Calculated properties

crystal & symmetry & case & theory & remark & WF [eV] \\
\hline
hexagonal Nb2IrAl3 & P63/mmc & (10-10) surface plane, 13.4 Å film & PBEsol & - & 4.0 \\
hexagonal ScNb2B6 & P6/mmm & (10-10) surface plane, 18.6 Å film & r²SCAN & - & 4.9 \\
PtIn2 & I4/mcm & (101) surface, 8.5 Å film & HSE06 & - & 4.3 \\
tetragonal La3Cu & P4/mmm & (110) surface plane, 10.3 Å film & r2SCAN+SOC & - & 2.7 \\
Ga3NAsSb & Imm2 & (100) surface, 7.5 Å film & HSE06 & - & 4.5 \\
tetragonal Pd5Cu2Sb & I4/mmm & (100) surface plane, 8.1 Å film & r2SCAN+SOC & - & 4.8 \\
monoclinic Rh2CuAl8 & C2/m & (010) surface plane, 13.6 Å film & OFR2 & - & 4.3 \\
hexagonal Ti6BP2 & P-62m & (10-10) surface plane, 5.6 Å film & r²SCAN & - & 3.9 \\
tetragonal SrHfPt & P4/nmm & (100) surface plane, 9.3 Å film & LDA & - & 2.5 \\
Ba4PtAg2 & C2/m & (110) surface, 9.0 Å film & optB88-vdW & - & 2.6 \\
tetragonal CaRh2Al2 & P4/mbm & (100) surface plane, 3.7 Å film & r²SCAN & - & 4.2 \\
monoclinic Hf2Co4Ga3 & C2/m & (010) surface plane, 6.4 Å film & PBEsol & - & 4.4 \\
PdSnSe3 & - & P on the Se site (next to 3 Pd) in a sheet, 1 in 12 & r2SCAN+D3(BJ) & - & 5.3 \\
VGe2 & P6222 & (11-20) surface, 4.0 Å film & LDA & - & 4.7 \\
Nb4W3 & R-3m & (0001) surface, 6.5 Å film & TASK & - & 3.6 \\
Zr2N & I41/amd & (001) surface, 9.5 Å film & r2SCAN+SOC & - & 3.3 \\
TiCoGa2 & - & slab model of the (001) surface, about 9 Å thick (on the ordered crystal's own axes) & LDA & - & 4.5 \\
trigonal BaMgZn2Ga2 & P-3m1 & (11-20) surface plane, 4.4 Å film & PBEsol & - & 3.8 \\
Nb2C & - & slab model of the (010) surface, about 8 Å thick, with Ti for the outermost Nb & rev-vdW-DF2 & - & 3.5 \\
rhombohedral B4PAsSb2 & R3m & (11-20) surface plane, 5.2 Å film & vdW-DF2 & - & 5.5 \\
VMnFeCo & F-43m & (110) surface, 8.0 Å film & PBEsol & doubtful & 4.8 \\
orthorhombic UReB4 & Cmmm & (010) surface plane, 9.3 Å film & PBEsol & - & 3.2 \\
Ta2BP & P63/mmc & (11-20) surface, 5.0 Å film & PBEsol & - & 4.4 \\
Mg4Rh5Zn & P4/mmm & (110) surface, 8.7 Å film & PBEsol & - & 4.4 \\
hexagonal Sr2Au3Al6 & P-62m & (10-10) surface plane, 20.6 Å film & HSE06 & - & 3.1 \\
monoclinic NbCuTe2 & P21/m & (001) surface plane, 13.8 Å film & HISS & - & 4.4 \\
orthorhombic MnFe3Co & Cmmm & (100) surface plane, 7.9 Å film & PBEsol & doubtful & 4.9 \\
hexagonal Hf4GeC2Bi & P-6m2 & (11-20) surface plane, 8.3 Å film & AM05 & - & 3.5 \\
orthorhombic ZrIrAs & Imm2 & (100) surface plane, 8.3 Å film & vdW-DF-cx & - & 4.2 \\
rhombohedral Au2AgZn & R-3m & (10-10) surface plane, 8.4 Å film & HISS & doubtful: the cells may differ in a second way, such as a distortion that only some of them made, so their differences needn't come from the stated change & 4.6 \\
monoclinic Sc5GeTe5 & C2/m & (100) surface plane, 6.0 Å film & HISS & - & 4.1 \\
hexagonal LaIrZn & P-6m2 & (11-20) surface plane, 8.6 Å film & LDA & - & 3.6 \\